Computed values

rhombohedral KAl$_{3}$SnP$_{4}$ (R3m, No. 160) by r2SCAN+rVV10 -> E$_{form}$ -0.61 eV/atom